Compound & Space group & System & Method & Result \\
\hline
Cd$_{3}$S$_{2}$Te & P6$_{3}$mc, hexagonal & (10$\bar{1}$0) slab, film thickness 3.7 Å & HSE06 hybrid DFT & ⟨d$_{NN}$⟩ 2.511 Å; film thickness t from the outermost nuclear positions 3.174 Å; shortest nearest-neighbor distance 2.451 Å \\
MgCo3Al2 & P4/mmm & (110) surface, 6.1 Å film & DFT (PBEsol) & ⟨d$_{NN}$⟩ 2.417 Å; film thickness t from the outermost nuclear positions 4.585 Å; shortest nearest-neighbor distance 2.316 Å \\
Ti3Cu2Al4 & C2/m & (110) surface, 11.2 Å film & r2SCAN meta-GGA & ⟨d$_{NN}$⟩ 2.504 Å; film thickness t from the outermost nuclear positions 9.916 Å; shortest nearest-neighbor distance 2.388 Å \\
In3Al2P5 & C2/m & (010) surface, 5.6 Å film & r2SCAN meta-GGA & ⟨d$_{NN}$⟩ 2.454 Å; film thickness t from the outermost nuclear positions 4.473 Å; shortest nearest-neighbor distance 2.221 Å \\
WMo$_{2}$Co$_{2}$ & I4mm, tetragonal & (110) slab, film thickness 4.4 Å & DFT (PBEsol) & ⟨d$_{NN}$⟩ 2.388 Å; film thickness t from the outermost nuclear positions 2.107 Å; shortest nearest-neighbor distance 2.336 Å \\
YRhNiB2C & I-4m2 & (100) surface, 3.6 Å film & r2SCAN meta-GGA & ⟨d$_{NN}$⟩ 1.810 Å; film thickness t from the outermost nuclear positions 2.051 Å; shortest nearest-neighbor distance 1.475 Å \\
Ni$_{2}$As & Fm$\bar{3}$m, cubic & (111) slab, film thickness 15.6 Å & r2SCAN meta-GGA & ⟨d$_{NN}$⟩ 2.299 Å; film thickness t from the outermost nuclear positions 13.05 Å; shortest nearest-neighbor distance 2.233 Å \\
Mg$_{2}$Cd$_{2}$S$_{3}$Se & Cm, monoclinic & (010) slab, film thickness 4.1 Å & HSE06 hybrid DFT & ⟨d$_{NN}$⟩ 2.409 Å; film thickness t from the outermost nuclear positions 3.106 Å; shortest nearest-neighbor distance 2.365 Å \\
AuBiTe & - & (001) film, about 10 Å thick (on the ordered crystal's own axes), with As for the outermost Bi & DFT (PBEsol) & ⟨d$_{NN}$⟩ 2.710 Å; vertical distance between the top and bottom atoms 8.372 Å; distance from a substituted site to the nearest host atom in the film 2.573 Å \\
MoRu2 & P63/mmc & (0001) surface, 19.6 Å film & r2SCAN meta-GGA & ⟨d$_{NN}$⟩ 2.628 Å; film thickness t from the outermost nuclear positions 17.28 Å; shortest nearest-neighbor distance 2.593 Å \\
Cd4ZnSeTe4 & I-4m2 & (100) surface, 9.0 Å film & HSE06 hybrid DFT & ⟨d$_{NN}$⟩ 2.693 Å; film thickness t from the outermost nuclear positions 7.259 Å; shortest nearest-neighbor distance 2.605 Å \\
MgBeZn$_{2}$O$_{4}$ & I$\bar{4}$2m, tetragonal & (100) slab, film thickness 8.8 Å & r2SCAN meta-GGA & ⟨d$_{NN}$⟩ 1.760 Å; film thickness t from the outermost nuclear positions 8.356 Å; shortest nearest-neighbor distance 1.596 Å \\
Mg$_{2}$Zn$_{3}$S$_{4}$Se & Cm, monoclinic & (010) slab, film thickness 7.8 Å & HSE06 hybrid DFT & ⟨d$_{NN}$⟩ 2.328 Å; film thickness t from the outermost nuclear positions 6.563 Å; shortest nearest-neighbor distance 2.261 Å \\
LaNiO$_{3}$ & C2/c, monoclinic & (010) slab, film thickness 10.9 Å & DFT (PBEsol) & ⟨d$_{NN}$⟩ 1.984 Å; film thickness t from the outermost nuclear positions 10.15 Å; shortest nearest-neighbor distance 1.831 Å \\
Mg$_{2}$GeO$_{4}$ & Pbam, orthorhombic & (010) slab, film thickness 9.0 Å & HSE06 hybrid DFT & ⟨d$_{NN}$⟩ 1.903 Å; film thickness t from the outermost nuclear positions 7.720 Å; shortest nearest-neighbor distance 1.816 Å \\
YZr$_{4}$Ru$_{5}$ & P4/mmm, tetragonal & (110) slab, film thickness 4.6 Å & r2SCAN meta-GGA & ⟨d$_{NN}$⟩ 2.626 Å; film thickness t from the outermost nuclear positions 2.575 Å; shortest nearest-neighbor distance 2.555 Å \\